Calculated properties

With PBEsol, we obtain for the (010) surface of CsInTe3 [P21/c] (19.9 Å film) an electron affinity of 3.25 eV.
With PBE0@PBE, we obtain for the (11-20) surface plane of TlBiS2 [R-3m] (8.2 Å thick layer) an electron affinity of 2.78 eV.
Calculations on the (11-20) surface plane of LiNbO3-type LiTaO3 (7.7 Å thick layer) with PBEsol yield an electron affinity of 3.97 eV.
Calculations on the (001) surface plane of MnVO4 [P2_1/c] (7.3 Å thick layer) with PBE yield an electron affinity of 5.84 eV.
When TiO2 (phase not stated) is measured, the electron affinity is 4 eV. Calculations on the (001) surface plane of bronze-phase TiO2 (19.0 Å thick layer) with PBE yield an electron affinity of 4.41 eV.
With PBE+D3(BJ), we obtain for the (100) surface of Li3SbO4 [I4/mmm] (10.4 Å film) an electron affinity of 3.99 eV.
With PBEsol, we obtain for the (001) surface plane of pyrite-type HAlO2 (9.5 Å thick layer) an electron affinity of 2.74 eV.
With PBEsol, we obtain for the (100) surface of Si5C2Ge3 [Imm2] (3.5 Å film) an electron affinity of 4.40 eV.
Calculations on the (100) surface plane of ordered In0.5Ga0.5P0.5As0.5 [Pmn2_1] (8.3 Å thick layer) with PBE yield an electron affinity of 3.91 eV.
Calculations on a 2D form of WSSe [R3m] (2-layer slab) with MS2 (remark: doubtful) yield an electron affinity of 4.64 eV.
When SiO2 (amorphous) is measured, the electron affinity is 0.9 eV (300 K, approximate). Calculations on the (100) surface plane of SiO2 [I4_1/amd] (7.1 Å thick layer) with PBE0@PBE yield an electron affinity of 2.02 eV.
With HSE06@PBE, we obtain for the (11-20) surface of Y2OTe2 [P-6m2] (6.0 Å film) an electron affinity of 3.09 eV.